SiO2 on Si0.75Ge0.25(001) pseudomorphic to Si, Si dangling bond (backed by two Si and one Ge, a model of the Pb1 centre) near the interface, 1.0 Å into the Si0.75Ge0.25 from interface 1, total charge 0, reaction: Si• + HCl → Si-Cl + H; HSE06 (remark: one path at one site in one model; not checked against measurements); total-energy change from initial to final state: 1.29 eV
HF adsorbed on the clean β-Si3N4(0001) surface, coverage 0.67 per nm², reacted: split into F (on Si) and H (on N), 1 F-H bond opened; r2SCAN+rVV10 (remark: not checked against measurements; the surface is metastable, as it has a lower form); reactive adsorption energy relative to the gas-phase molecule (negative = exothermic): -4.25 eV